H interstitial defect in amorphous InGaZnO$_{4}$, cooling rate = 3 K/ps, number of atoms: 168, sample index: 1 | r²SCAN + transition-state theory (remark: a learned potential made the glass; the activation energy is too high, to judge by measurements; corrected for the glass's own relaxation) | activation energy of the defect's diffusivity (charge +1, 100 to 400 °C): 1.30 eV | log10 of the diffusivity's Arrhenius prefactor in cm²/s (charge +1, 100 to 400 °C): -0.6